Calculated properties

1. yttrium tin fluoride Y2SnF8 [C2/m, No. 12], CB electrons: r²SCAN + SOC Seebeck coefficient at 300 K (doping 1e+18 per cm³) -539 μV/K, Seebeck coefficient at 300 K (doping 1e+19 per cm³) -342 μV/K, Seebeck coefficient at 300 K (doping 1e+20 per cm³) -160 μV/K, Seebeck coefficient at 300 K (doping 1e+21 per cm³) -49 μV/K